Calculated properties

formula; symmetry; case; functional; remark; total magnetic moment per atom [μB/atom]
monoclinic In2MnHfTiS6; C2; -; mBEEF; -; 0.45
trigonal neodymium aluminum germanide (NdAlGe2); P-3m1; -; DFT-HSE06; -; 0.98
Fe-Pt compound FePt2; -; film with its surfaces parallel to the (10-10) planes, ca. 15 Å thick, outermost iron exchanged for osmium; DFT-r2SCAN; -; 1.16
2H-VS2; P63/mmc; sheet, 2 layers; r2SCAN+rVV10; -; 0.33
tantalum molybdenum silicide (TaMoSi); -; film with its surfaces parallel to the (010) planes, approximately 12 Å in thickness, {100}-oriented in the parent tetragonal frame, titanium in place of the outermost tantalum; DFT-r2SCAN; -; 0.19
CoOsF6; R-3; (11-20) surface, 10.4 Å film; r2SCAN+rVV10; -; 0.75
Cs2LiFeCl6; -; (110) film, about 14 Å thick, with Br for the outermost Cl; HISS; -; 0.50
tetragonal europium palladium germanide (EuPdGe3); I4mm; (100) surface plane, 8.9 Å slab; DFT-r2SCAN; -; 1.37
rhombohedral Co-Pt-Ni compound Co4PtNi3; R3m; -; DFT-r2SCAN; -; 1.23
Y2Co2Ga; Cmmm; (100) surface, 5.6 Å film; DFT-r2SCAN; -; 0.45
tetragonal Ni-Al compound Ni8Al; I4/mmm; (001) surface plane, 3.5 Å slab; DFT-HSE06; doubtful: the cells may be in different spin or electronic states, so their differences needn't come from the stated change; 0.80
calcium iron nickel arsenide (CaFeNiAs2); -; film with its surfaces parallel to the (100) planes, ca. 8 Å thick, outermost arsenic exchanged for bismuth; DFT-r2SCAN; -; 0.57